Computed values

| Formula | Space group | Case | Functional | Remark | Result | measured |
|---|---|---|---|---|---|---|
| NbW3S6Te2 | P3m1 | - | HSE06+D3(BJ) | - | average DOS within approximately ±0.4 eV of the Fermi level 0.211 states/eV per atom | - |
| ordered NbWS0.5Te3.5 | No. 156 | Sb on the S site (Sb_S), 1 in 4 | rVV10 | - | ΔE_sub 1.60 eV | - |
| AgPbSeF | P4/nmm | (100) surface, 12.3 Å film | PET-MAD-S 1.6 (machine-learned potential) | - | surface formation energy 0.45 J/m2 | - |
| Zn2CdSTe2(100) surface | No. 44 | 12.6 Å film | DFT-HSE06 | - | mean nearest-neighbor separation 2.515 Å; film thickness (nucleus to nucleus) 11.37 Å; smallest interatomic separation 2.293 Å | - |
| TaLi7O6 | No. 146 | Pt on the Li site (Pt_Li) (site 1 of 3), 1 in 28 | DFT-HSE06 | doubtful: it includes the strain energy of another functional's geometry | ΔE_sub 6.11 eV | - |
| Al3V2(001) surface | No. 213 | 8.3 Å film | DFT (LDA) | - | average DOS within approximately ±0.2 eV of the Fermi level 0.942 states/eV per atom | - |
| Sc5Y3N8 | No. 6 | neutral antisite Y on the Sc sublattice (Y_Sc) (site 3 of 5), 32-atom cell, from the pure elements | optB88-vdW | doubtful: it includes the strain energy of another functional's geometry | defect formation enthalpy ΔHf 0.49 eV | - |
| GaBP2(11-20) surface | No. 156 | 7.0 Å film | DFT (LDA) | doubtful: it includes the strain energy of another functional's geometry | surface formation energy 0.61 J/m2 | - |
| Hf2CSe(11-20) surface | No. 160 | 10.1 Å film | DFT-r2SCAN | - | average DOS within approximately ±0.2 eV of the Fermi level 0.319 states/eV per atom | - |
| Zr3Ge2 | No. 127 | Nb on the Zr site (Nb_Zr) (4-fold site), 1 in 18 | DFT-HSE06 | - | average DOS within approximately ±0.4 eV of the Fermi level 0.546 states/eV per atom | - |
| Bi2STeI2 | - | two-dimensional (2D) nanosheet | DFT-PBEsol | - | computed maximum gap around the Fermi energy 1.431 eV; computed energy separation between the highest filled and lowest empty states 1.431 eV | - |
| Al2Te3 | No. 109 | - | DFT-HSE06 | - | computed VBM–CBM gap 2.44 eV | Al2Te3 (phase not stated): band gap = 2.4 eV |